Q: What does r2SCAN give for EuZr(BO3)2 (space group R-3)?
A: The field gradient Vzz (O) is -5.34 ×10²¹ V/m², the field gradient's asymmetry (O) is 0.98, the quadrupole coupling size (O) is 3.31 MHz and the highest NQR line (O) is 0.878 MHz.

Q: What does r²SCAN+rVV10 give for Ti(H2PO4)(PO4) (space group P21/c)?
A: The shear modulus is 31.7 GPa, the Young's modulus is 76.7 GPa, the Poisson ratio is 0.21, the density is 2.67 g/cm³, the hydrostatic bulk modulus is 39.9 GPa and the universal anisotropy index is 2.1.
When Ti(H2PO4)(PO4) (γ) is measured, the density is 2.6 g/cm³.

Q: What does r2SCAN give for InSn (space group P21/m)?
A: The unscreened plasma energy of free electrons is 8.85 eV, the least unscreened plasma energy over polarisations is 8.28 eV, the lowest plasmon is 12.36 eV, the plasmonic quality −ε1/ε2 at 633 nm is 1.6, the sunlight absorbed by an opaque piece is 14 % and the daylight through a 10 nm film is 13 %.

Q: What does r2SCAN give for CuRh(SO4)2 (space group C2/m)?
A: The field gradient Vzz (Cu) is 3.96 ×10²¹ V/m², the field gradient's asymmetry (Cu) is 0.49, the quadrupole coupling size (Cu) is 21.1 MHz, the highest NQR line (Cu) is 11.0 MHz, the field gradient Vzz (Rh) is 4.00 ×10²¹ V/m² and the field gradient's asymmetry (Rh) is 0.39.

Q: What does r2SCAN give for Sc7In (space group Fm-3m)?
A: The energy of formation is -0.09 eV/atom.

Q: What does r²SCAN+U give for ZnIn2CrO6 (space group P1)?
A: The Curie temperature is 30 K, the mean field temperature is 45 K, the Curie Weiss temperature is 45 K, the magnon bandwidth is 24 meV, the spin wave stiffness is 38 meV Å² and the exchange stiffness is 0.27 pJ/m.

Task: estimate the r2SCAN result for Sc2Rh12P7 (space group P-6).
Answer: electrons per atom (filled shells, Sc 3d) 1.8, band centre from the Fermi level (filled shells, Sc 3d) -2.79 eV, electrons per atom (filled shells, Rh 4d) 8.2, band centre from the Fermi level (filled shells, Rh 4d) -3.35 eV, electrons per atom (filled shells, P 3p) 3.4 and band centre from the Fermi level (filled shells, P 3p) -5.63 eV

Task: estimate the r2SCAN result for Ca5Mg2Ga2 (space group Cmce).
Answer: plasma frequency 2.83 eV, rms Fermi velocity 3.54 ×10⁵ m/s, resistivity times mean free path 23.8 ×10⁻¹⁶ Ω m², lowest plasma frequency 2.60 eV, highest plasma frequency 2.96 eV and resistivity times mean free path along best axis 21.8 ×10⁻¹⁶ Ω m²

Task: estimate the r2SCAN result for Ti8Mo2Ir (space group C2/m).
Answer: net moment 0.00 μB/atom

Q: What does r2SCAN give for Sr3B2N4 (space group Pm-3m)?
A: The bulk over shear modulus is 2.06, the longitudinal sound speed is 5.78 km/s, the transverse sound speed is 3.14 km/s, the mean sound speed is 3.50 km/s, the Debye temperature is 410 K and the minimum lattice thermal conductivity is 1.0 W/(m K).

Q: What does r2SCAN give for SrSeO4 (space group Cmcm)?
A: The gap slope with pressure is 32.8 meV/GPa, the calculated gap slope with log volume is -1.70 eV, the calculated least direct gap slope with log volume is -2.17 eV and the hydrostatic bulk modulus is 51.8 GPa.

Task: estimate the r2SCAN result for MgAg6Al6 (space group P6/mmm).
Answer: interband ε2 (3 eV) 12 and interband ε2 (5 eV) 3.2